Rh4TiAl5 in P4/mmm / revTPSS (remark: doubtful: it includes the strain energy of another functional's geometry) / formation energy -0.9 eV/atom
Al3N2P in Imm2 / DFT (PBEsol) / shear modulus (Hill average) 78.57 GPa / Young's modulus (Hill average) 199.8 GPa / Poisson's ratio (Hill average) 0.271 / Vickers hardness (empirical estimate) 11.86 GPa / longitudinal speed of sound in a polycrystal 9.192 km/s / transverse speed of sound in a polycrystal 5.149 km/s
Ca2LaTaO6 in R-3, (0001) biaxial strain, ε = +0.8% / DFT (PBEsol) / energy relative to the unstrained cell 1.694 meV/atom / mean in-plane stress, positive in tension 2.364 GPa
Rb3AgTe in P6_3/m / SevenNet-l3i5 (machine-learned potential) / shear modulus (Hill average) 2.61 GPa / Young's modulus (Hill average) 7.42 GPa / elastic constant C11 16.77 GPa / elastic constant C12 15.89 GPa / elastic constant C13 10.14 GPa / elastic constant C33 38.66 GPa